r²SCAN+U gives LiNiVO4 (P2/c) a theoretical least direct gap of 3.06 eV. DFT-r2SCAN gives GeTa2O6 (C2/c) a density of 7.77 g/cm³, an energy above competing phases of 22 meV/atom and a cohesive energy of 6.78 eV/atom. DFT-r2SCAN predicts that the (1-10) facet of TlGa5(OH)6F12 (P-1) has a surface energy of 0.62 J/m2. DFT-r2SCAN gives Sc3Hf6Co8 intermetallic (I4/mmm) a density of 9.96 g/cm³, an energy above competing phases of 5 meV/atom, a cohesive energy of 5.56 eV/atom and a states at Fermi level of 0.37 per eV per atom.